* CsPuVCl6 (P312, No. 149): r²SCAN+U mean Bader atomic volume of cesium 39.5 Å³, mean Bader atomic volume of plutonium 20.7 Å³, mean Bader atomic volume of vanadium 11.6 Å³, mean Bader atomic volume of chlorine 33.6 Å³
* Cs3MgSn2Cl9 (P-3m1, No. 164): r²SCAN+rVV10 5p orbital population per Cs atom (occupied states) 6.0, centroid of the occupied Cs 5p PDOS (E_VBM = 0) -7.78 eV, 5s orbital population per Sn atom (occupied states) 1.9, centroid of the occupied Sn 5s PDOS (E_VBM = 0) -4.80 eV, 5p orbital population per Sn atom (occupied states) 1.4, 3p orbital population per Cl atom (occupied states) 5.6